{"compound": "amorphous indium gallium oxide (3:1 In:Ga) with one O replaced by F", "system": "O site, original bond lengths 1.82 Å (Ga), 2.23 Å (In), 2.24 Å (In), Fermi energy at the CBM, relative to ½F2 and ½O2", "method": "HSE06 hybrid DFT", "remark": "a learned potential made the glass; not checked against measurements; one site in one model", "formation energy (charge +1) [eV]": -1.09, "formation energy (charge -1) [eV]": 1.89}